Simulation summary

Mo3Si2N6 (P-3m1)
functional: r2SCAN
magnetic moment: 0.0 Bohr magnetons per atom

LiAlS2 (lithium aluminum disulfide) (R-3m)
functional: r2SCAN
magnetic moment: 0.0 Bohr magnetons per atom